Simulation summary

SnRuCoMn (space group Pmmm, #47); OFR2; N(E) within ~0.2 eV of EF: 0.619 states/eV per atom; mean Fermi velocity ⟨vF⟩: 2.058 10⁵ m/s; spin polarization ratio near the Fermi energy: 59.57 %; largest atomic spin magnetic moment: 3.367 Bohr magnetons
ordered Ag2ZnIn0.5Ga0.5 (space group Cmmm, #65); rev-vdW-DF2; N(E) within ~0.4 eV of EF: 0.295 states/eV per atom
Zr3NbN4 (space group Pmmm, #47), lattice fixed to that of HfZr3N4; DFT-r2SCAN; N(E) within ~0.2 eV of EF: 0.361 states/eV per atom
GaAuZr2 (space group Cmmm, #65); DFT-HSE06; calculated energy band gap: 0.00 eV